Simulation summary

We ran DFT-LDA on polar orthorhombic (Pca21) Hf0.5Zr0.5O2 with Sc on 12.5% of the cation sites and compensating vacancies on 3.12% of the O sites ((001) film at 0% biaxial strain, one quasi-random Hf14Zr14Sc4O62 cell, uniform polarization reversal through the tetragonal structure) (remark: not checked against measurements) and found that its switching barrier is 20.4 meV per formula unit, its energy of the reversed state relative to the start, with the dopants left in place is 9.8 meV per formula unit and its spontaneous polarization (half the charge switched along c) is 41.5 μC/cm².

We ran r2SCAN+rVV10 on wurtzite Al0.67Sc0.33N with substitutional Zn (4.17% of cations) and substitutional O (4.17% of anions) (zero external stress, single Al30Sc16Zn2N46O2 SQS cell, concerted ferroelectric switching via layered hexagonal geometry) (remark: not checked against measurements) and found that its switching barrier is 87.6 meV per formula unit and its energy of the reversed state relative to the start, with the dopants left in place is 7.2 meV per formula unit.

When indium-doped wurtzite GaN (8.33% of cation sites) ((0001) film with εxx = εyy = -2% in the film plane, one Ga44In4N48 SQS supercell, all dipoles reversed together via the layered hexagonal structure) is calculated with DFT (PBEsol) (remark: not checked against measurements), the switching barrier is 629.2 meV per formula unit, the energy of the reversed state relative to the start, with the dopants left in place is 0.0 meV per formula unit and the spontaneous polarization (half the charge switched along c) is 139.5 μC/cm².

When polar orthorhombic Hf0.25Zr0.75O2 (space group 29) with a cation-site Si fraction of 3.12% (σ = 0, one Zr24Hf7SiO64 SQS supercell, coherent polarization reversal with polar/spacer layer exchange) is calculated with r2SCAN+rVV10 (remark: not checked against measurements; another path to the same state is lower), the switching barrier is 76.9 meV per formula unit.

We ran DFT-LDA on wurtzite AlN with Mg on 16.7% of the cation sites and Si on 16.7% of the cation sites ((0001) film at -2% biaxial strain, one quasi-random Al32Mg8Si8N48 cell, uniform polarization reversal through the layered hexagonal structure) (remark: not checked against measurements) and found that its switching barrier is 554.6 meV per formula unit, its energy of the reversed state relative to the start, with the dopants left in place is 0.5 meV per formula unit and its spontaneous polarization (half the charge switched along c) is 145.8 μC/cm².

We ran r2SCAN+rVV10 on wurtzite Al0.75Sc0.25N with Zn on 4.17% of the cation sites and Hf on 4.17% of the cation sites (stress-free, one quasi-random Al32Sc12Hf2Zn2N48 cell, uniform polarization reversal through the layered hexagonal structure) (remark: not checked against measurements) and found that its switching barrier is 98.9 meV per formula unit, its energy of the reversed state relative to the start, with the dopants left in place is 10.6 meV per formula unit and its spontaneous polarization (half the charge switched along c) is 113.1 μC/cm².

We ran DFT (PBEsol) on wurtzite ZnO with 4.17% Na and 4.17% Y on the cation sublattice (σ = 0, Zn44Na2Y2O48 SQS (one configuration), lowest path found for P reversal of 48 f.u., no constraint on the path) (remark: not checked against measurements) and found that its switching barrier is 52.7 meV per formula unit.

We ran r2SCAN+rVV10 on wurtzite AlN with 16.7% Ca and 16.7% Hf on the cation sublattice ((0001) film with εxx = εyy = 0% in the film plane, one Al32Ca8Hf8N48 SQS supercell, all dipoles reversed together via the layered hexagonal structure) (remark: not checked against measurements) and found that its switching barrier is 312.3 meV per formula unit, its energy of the reversed state relative to the start, with the dopants left in place is -15.8 meV per formula unit and its spontaneous polarization (half the charge switched along c) is 112.2 μC/cm².

When Pca2₁ ZrO2 with Sc on 6.25% and W on 3.12% of the cation sites (σ = 0, one Zr29Sc2WO64 SQS supercell, coherent polarization reversal with polar/spacer layer exchange) is calculated with r2SCAN meta-GGA (remark: not checked against measurements; another path to the same state is lower), the switching barrier is 63.1 meV per formula unit.

We ran HSE06 on r2SCAN+rVV10 geometries on vacancy-compensated La-doped Pca2₁ ZrO2, La on 6.25% of cation sites and vacancies on 1.56% of O sites ((111) thin film, +2% epitaxial strain, one Zr30La2O63 SQS supercell, lowest unconstrained path found for ferroelectric switching of 32 f.u.) (remark: not checked against measurements) and found that its switching barrier is 38.6 meV per formula unit.

We ran r2SCAN+rVV10 on wurtzite GaN with 8.33% Zn and 8.33% Hf on the cation sublattice ((0001) thin film, 0% epitaxial strain, one Ga40Zn4Hf4N48 SQS supercell, lowest unconstrained path found for ferroelectric switching of 48 f.u.) (remark: not checked against measurements) and found that its switching barrier is 103.8 meV per formula unit.

When vacancy-compensated Na-doped Pca2₁ HfO2, Na on 6.25% of cation sites and vacancies on 4.69% of O sites (σ = 0, Hf30Na2O61 SQS (one configuration), lowest path found for P reversal of 32 f.u., no constraint on the path) is calculated with DFT (PBEsol) (remark: not checked against measurements; the path passes a structure below both polar states), the switching barrier is 9.6 meV per formula unit.

We ran r2SCAN meta-GGA on wurtzite GaN with 8.33% Zn and 8.33% Zr on the cation sublattice ((0001) thin film, +2% epitaxial strain, one Ga40Zn4Zr4N48 SQS supercell, lowest unconstrained path found for ferroelectric switching of 48 f.u.) (remark: not checked against measurements) and found that its switching barrier is 90.3 meV per formula unit.

When polar orthorhombic Hf0.5Zr0.5O2 (space group 29) with a cation-site Ce fraction of 12.5% ((111) thin film, -2% epitaxial strain, one Hf14Zr14Ce4O64 SQS supercell, lowest unconstrained path found for ferroelectric switching of 32 f.u.) is calculated with r2SCAN+rVV10 (remark: not checked against measurements), the switching barrier is 17.4 meV per formula unit.

We ran DFT (PBEsol) on wurtzite GaN with Ca on 16.7% of the cation sites and Zr on 16.7% of the cation sites ((0001) film at -2% biaxial strain, one quasi-random Ga32Ca8Zr8N48 cell, lowest unconstrained path found for polarization reversal in 48 formula units) (remark: not checked against measurements) and found that its switching barrier is 62.6 meV per formula unit.

We ran r2SCAN+rVV10 on wurtzite AlN with 8.33% Li and 16.7% Si on the cation sublattice (zero external stress, single Al36Si8Li4N48 SQS cell, concerted ferroelectric switching via layered hexagonal geometry) (remark: not checked against measurements) and found that its switching barrier is 258.9 meV per formula unit, its energy of the reversed state relative to the start, with the dopants left in place is -2.9 meV per formula unit and its spontaneous polarization (half the charge switched along c) is 139.6 μC/cm².

We ran r2SCAN+rVV10 on GaN:P (wurtzite, 2.08% of anion sites substituted) (unstressed, Ga48PN47 simulation cell, collective (uniform) polarization switching through a layered hexagonal intermediate structure) (remark: not checked against measurements) and found that its switching barrier is 493.3 meV per formula unit, its energy of the reversed state relative to the start, with the dopants left in place is 0.0 meV per formula unit and its spontaneous polarization (half the charge switched along c) is 133.1 μC/cm².

When polar orthorhombic (Pca21) HfO2 with Y on 6.25% of the cation sites and W on 3.12% of the cation sites (stress-free, one quasi-random Hf29Y2WO64 cell, uniform polarization reversal with the polar and spacer layers swapping roles) is calculated with r2SCAN meta-GGA (remark: not checked against measurements; another path to the same state is lower), the switching barrier is 54.9 meV per formula unit.

We ran r2SCAN meta-GGA on wurtzite AlN with 16.7% Be and 16.7% Sn on the cation sublattice (zero external stress, single Al32Be8Sn8N48 SQS cell, concerted ferroelectric switching via layered hexagonal geometry) (remark: not checked against measurements) and found that its switching barrier is 297.4 meV per formula unit, its energy of the reversed state relative to the start, with the dopants left in place is -2.9 meV per formula unit and its spontaneous polarization (half the charge switched along c) is 133.3 μC/cm².

When Pca2₁ Hf0.5Zr0.5O2 with Ba on 3.12% and Ta on 6.25% of the cation sites (zero pressure, single Zr15Hf14Ta2BaO64 SQS realization, uniform (no nucleation or domain walls) switching via Pbcm with through-plane O displacement past the cations) is calculated with DFT-LDA (remark: not checked against measurements), the switching barrier is 128.7 meV per formula unit, the energy of the reversed state relative to the start, with the dopants left in place is -0.8 meV per formula unit and the spontaneous polarization (half the charge switched along c) is 65.9 μC/cm².

When wurtzite ZnO with Li on 8.33% of the cation sites and Sc on 8.33% of the cation sites (stress-free, one quasi-random Zn40Li4Sc4O48 cell, uniform polarization reversal through the layered hexagonal structure) is calculated with DFT-LDA (remark: not checked against measurements), the switching barrier is 59.8 meV per formula unit, the energy of the reversed state relative to the start, with the dopants left in place is -1.5 meV per formula unit and the spontaneous polarization (half the charge switched along c) is 80.1 μC/cm².

We ran r2SCAN meta-GGA on Pca2₁ ZrO2 with Y on 6.25% and W on 3.12% of the cation sites (stress-free, single Zr29Y2WO64 special quasirandom structure, collective polarization reversal through the nonpolar tetragonal intermediate) (remark: not checked against measurements) and found that its switching barrier is 29.3 meV per formula unit, its energy of the reversed state relative to the start, with the dopants left in place is -5.7 meV per formula unit and its spontaneous polarization (half the charge switched along c) is 50.0 μC/cm².

When vacancy-compensated Ba-doped Pca2₁ ZrO2, Ba on 6.25% of cation sites and vacancies on 3.12% of O sites (uniform cation-plane-crossing switching path through Pbcm (oxygen crosses), (001) film, ε_biax = 0%, one quasirandom Zr30Ba2O62 cell) is calculated with r2SCAN+rVV10 (remark: not checked against measurements), the switching barrier is 115.5 meV per formula unit, the energy of the reversed state relative to the start, with the dopants left in place is 0.1 meV per formula unit and the spontaneous polarization (half the charge switched along c) is 59.7 μC/cm².

When wurtzite GaN with 8.33% Li and 16.7% Hf on the cation sublattice (σ = 0, Ga36Hf8Li4N48 SQS (one configuration), lowest path found for P reversal of 48 f.u., no constraint on the path) is calculated with r2SCAN meta-GGA (remark: not checked against measurements), the switching barrier is 77.1 meV per formula unit.

When calcium-doped wurtzite ZnO (8.33% of cation sites) ((0001) film with εxx = εyy = 0% in the film plane, one Zn44Ca4O48 SQS supercell, all dipoles reversed together via the layered hexagonal structure) is calculated with r2SCAN+rVV10 (remark: not checked against measurements), the switching barrier is 219.2 meV per formula unit, the energy of the reversed state relative to the start, with the dopants left in place is 0.0 meV per formula unit and the spontaneous polarization (half the charge switched along c) is 80.7 μC/cm².

We ran DFT (PBEsol) on vacancy-compensated In-doped Pca2₁ HfO2, In on 6.25% of cation sites and vacancies on 1.56% of O sites (uniform cation-plane-crossing switching path through Pbcm (oxygen crosses), (111) film, ε_biax = 0%, one quasirandom Hf30In2O63 cell) (remark: not checked against measurements) and found that its switching barrier is 181.1 meV per formula unit, its energy of the reversed state relative to the start, with the dopants left in place is 11.6 meV per formula unit and its spontaneous polarization (half the charge switched along c) is 67.9 μC/cm².

When polar orthorhombic (Pca21) Hf0.5Zr0.5O2 with Sn on 6.25% of the cation sites ((001) film at +2% biaxial strain, one quasi-random Hf15Zr15Sn2O64 cell, uniform polarization reversal with oxygen crossing the cation planes, through Pbcm) is calculated with DFT-LDA (remark: not checked against measurements), the switching barrier is 145.2 meV per formula unit, the energy of the reversed state relative to the start, with the dopants left in place is 0.7 meV per formula unit and the spontaneous polarization (half the charge switched along c) is 70.7 μC/cm².

When wurtzite AlN with 16.7% Mg and 16.7% Zr on the cation sublattice ((0001) film with εxx = εyy = +1% in the film plane, one Al32Mg8Zr8N48 SQS supercell, all dipoles reversed together via the layered hexagonal structure) is calculated with DFT-LDA (remark: not checked against measurements), the switching barrier is 158.0 meV per formula unit, the energy of the reversed state relative to the start, with the dopants left in place is -6.7 meV per formula unit and the spontaneous polarization (half the charge switched along c) is 107.1 μC/cm².

We ran HSE06 on r2SCAN+rVV10 geometries on vacancy-compensated Sr-doped Pca2₁ Hf0.5Zr0.5O2, Sr on 3.12% of cation sites and vacancies on 1.56% of O sites ((001) thin film, -1% epitaxial strain, one Zr16Hf15SrO63 SQS supercell, lowest unconstrained path found for ferroelectric switching of 32 f.u.) (remark: not checked against measurements) and found that its switching barrier is 33.7 meV per formula unit.

When polar orthorhombic (Pca21) ZrO2 with La on 3.12% of the cation sites and Cl on 1.56% of the anion sites (stress-free, one quasi-random Zr31LaO63Cl cell, uniform polarization reversal with the polar and spacer layers swapping roles) is calculated with HSE06 on r2SCAN+rVV10 geometries (remark: not checked against measurements; the band's highest image may be no saddle; may be too low, as this method's own top may lie elsewhere; another path to the same state is lower), the switching barrier is 25.8 meV per formula unit.

When polar orthorhombic (Pca21) Hf0.5Zr0.5O2 with Be on 3.12% of the cation sites and compensating vacancies on 1.56% of the O sites ((001) film at -2% biaxial strain, one quasi-random Zr16Hf15BeO63 cell, uniform polarization reversal through the tetragonal structure) is calculated with DFT-LDA (remark: not checked against measurements), the switching barrier is 31.9 meV per formula unit, the energy of the reversed state relative to the start, with the dopants left in place is 14.2 meV per formula unit and the spontaneous polarization (half the charge switched along c) is 51.8 μC/cm².

When polar orthorhombic (Pca21) ZrO2 with S on 6.25% of the anion sites (stress-free, Zr32O60S4 cell, uniform polarization reversal through the tetragonal structure) is calculated with DFT (PBEsol) (remark: not checked against measurements; the tetragonal structure is distorted), the switching barrier is 97.5 meV per formula unit, the energy of the reversed state relative to the start, with the dopants left in place is 0.0 meV per formula unit and the spontaneous polarization (half the charge switched along c) is 65.5 μC/cm².